Simulation summary

H in an interstitial site at the N-terminated wurtzite-AlN(000-1)/NiAl(110) coincidence interface, energetically preferred site, 0.93 nm² of interface per solute atom, 8:11 surface cells matched at 12.4°, mismatch strain of 3.7% and -2.7% taken up by AlN
functional: r²SCAN
remark: an idealized interface, with no sites tried inside the AlN
shortest H-Ni distance from the solute: 1.66 Å
shortest H-Al distance from the solute: 1.94 Å
Bader charge of the H solute: -0.49 e
Voronoi volume of the H solute: 11.0 Å³